Calculated properties

Formula	Symmetry	System	Theory	Result
Nb4SnSe8	F-43m	Sn-site Ge (Ge_Sn), 1 in 4	r²SCAN	cell parameter a 10.62 Å; ⟨d⟩ from the doped site to its 4 NNs 2.445 Å; volume change per atom -0.730 %
MgC2	P4_2/mnm	Mg-site Bi (Bi_Mg), 1 in 16	r²SCAN	cell parameter a 3.974 Å; lattice constant c 4.958 Å; ⟨d⟩ from the doped site to its 2 NNs 2.414 Å; volume change per atom 2.375 %